At the RPBE//rev-vdW-DF2 level, H2 adsorbed on Ir(111) precovered with 6.8 I per nm² (1.03 nm² cell) (remark: a rough estimate, and no saddle) shows an energy required to push the molecule through the adsorbed layer, relative to the gas of 0.86 eV.

At the transition-state theory on HSE06-D3(BJ)//r2SCAN+rVV10 level, octylphosphonic acid adsorbed on SiOCH, modeled as methylated amorphous SiO2 with 2.8 Si-CH3 and 1.4 OH per nm² (2.90 nm² surface unit cell) (remark: not checked against measurements; one patch of a glass that a learned potential made; the slab may have a lower form) shows an Arrhenius E_a for molecular desorption at 250 °C of 1.52 eV, a 150 °C rate constant for desorption as the intact molecule, as log10(k/s⁻¹) of 2.7, a 250 °C rate constant for desorption as the intact molecule, as log10(k/s⁻¹) of 6.1, a 350 °C rate constant for desorption as the intact molecule, as log10(k/s⁻¹) of 8.5 and a 450 °C rate constant for desorption as the intact molecule, as log10(k/s⁻¹) of 10.2.

At the HSE06+rVV10 on r2SCAN+rVV10 geometries level, Al adatom on free-standing 1L 1H-WS2 with a V_W + 3V_S defect complex of adjacent sites, cut from the upper face (remark: the same calculation in r2SCAN+rVV10 missed its lab check) shows a −ΔE_ads at the most stable site, relative to the free atom of 4.62 eV, a saddle-point energy for passing through, measured from the free-atom limit of -2.99 eV, an energy change from an adatom on the pristine sheet to the most stable site of -3.46 eV and an E_TS for penetration vs. adatom on the pristine sheet of -1.83 eV.

At the B3LYP-D4/C-PCM level, the second transition state in the aqueous cleavage of the Si-O bond of Si((CH2)3NH2)(OH)2-OSiH3 (a cluster model of a low-k film or a silane's monolayer) by OH⁻ (3 further explicit waters, etchant at 1 mol/L, associative path; at this point: Si-O breaks) shows a Si-O bond distance (bond to the leaving group) of 2.308 Å and an imaginary frequency magnitude of 178 cm^-1.

According to r2SCAN with semicore states, an O atom (bonded to 1 In and 2 Ga at 1.89 to 2.20 Å) in amorphous form of InGaZnO4 (melt-quench model no. 1, without defects) (remark: such values missed their lab check; a learned potential made the glass) has a ¹⁷O NMR quadrupolar coupling parameter C_Q of 4.93 MHz.

According to r2SCAN+rVV10, the reaction Hf(NMe2)4 → C8H23HfN4* + H* (by C-H scission; Hf(NMe2)4 = tetrakis(dimethylamido)hafnium) at a full inhibitor layer of CF3COOH (bound by CF3COOH → C2O2F3* + ½ H2; 6.3 per nm²) on Ru(0001) (clean surface) (1.57 nm² surface unit cell) (remark: not checked against measurements; a higher saddle may lie on the way; other bonds change too; the adsorbed precursor is ionized, so this holds only at about one per cell; the inhibitors move aside, over an unknown barrier) has an activation barrier from the adsorbed state of 2.83 eV.

At the HSE06 on r2SCAN+rVV10 geometries level, monoclinic (P21/c) Hf0.5Zr0.5O2 with Sn on 6.25% of the cation sites and uncompensated vacancies on 3.12% of the O sites (stress-free, one quasi-random Hf15Zr15Sn2O62 cell) (remark: not checked against measurements) shows a ΔE vs. Pca2_1 of -41.8 meV per formula unit.

According to HSE06 ΔSCF on r2SCAN+rVV10 geometries, an O atom (bonded to C, and to Al of the surface) of intact adsorbed acetylacetone (enol) on amorphous Al2O3 with 7.2 F per nm² (coverage 0.90 per nm²) (remark: not checked against measurements; one small patch, and a learned potential made the glass; the surface is metastable, as it has a lower form) has an O 1s XPS chemical shift from O bound to C in gas-phase acetylacetone (Hacac) of 1.36 eV.